Calculated properties

Crystal  Space group  System  Method  Remark  Indium-115 isotropic HFC constant [MHz]  Anisotropic ¹¹⁵In hyperfine interaction constant b (A∥ = a + 2b) [MHz]
bixbyite indium sesquioxide  Ia-3, #206  nearest-neighbor Sn(In)–V(In) pair, charge -1, spin 1/2, on the In site with 6 O at a mean 2.18 Å and the In site with 6 O at a mean 2.19 Å, about C1 symmetry, nucleus: In with 6 O at 2.16 to 2.20 Å, 2.2 Å from the atom with the most spin  hybrid DFT (HSE06)  this charge is never the stable one; the isotropic part lacks core polarization  -160  -0.67